DFT results

* Si (Ia-3), -3% uniaxial strain along [110]: r2SCAN strain energy 9.384 meV atom⁻¹, applied uniaxial stress (σ > 0 for tension) -5.558 GPa
* Co5PdAl6 (Cmmm), +0.5% uniaxial strain along [010]: PBEsol density of states within about 0.4 eV of the Fermi energy 0.521 states/eV per atom, spin polarisation of the electronic states near the Fermi level 16.95 %, largest atomic spin magnetic moment 0.304 Bohr magnetons, strain energy 0.111 meV atom⁻¹, applied uniaxial stress (σ > 0 for tension) 0.817 GPa
* Nb5Ta4Co (P4/mmm): SevenNet-l3i5 (machine-learned potential) mean atomic volume 17.6 A^3/atom
* NaHg2GaO4 (I-42m): r2SCAN me* 0.11 m₀
* TiRuAs (P-62m): PBEsol+DMFT maximum long-time d-shell magnetic moment in the paramagnetic phase 0.143 Bohr magnetons, instantaneous d-shell moment (maximum over sites) 1.597 Bohr magnetons, QP mass enhancement 1.184
* LiNi5 (R32), spins ferromagnetic: WC density of states within about 0.4 eV of the Fermi energy 1.341 states/eV per atom, spin polarisation of the electronic states near the Fermi level -56.76 %, largest atomic spin magnetic moment 0.624 Bohr magnetons
* NbNi (Pmma), -1.2% uniaxial strain along [001]: vdW-DF-C09 computed band-gap energy 0.00 eV
* Al6As5Sb (Pm): mBJ energy at which optical absorption first reaches 10 per micrometre 3.174 eV, reflectance at 589 nm 27.41 %, refractive index at a wavelength of 589 nm 3.198, optical constant k at λ = 589 nm 0.009, refractive index at a wavelength of 193 nm 1.332, optical constant k at λ = 193 nm 2.691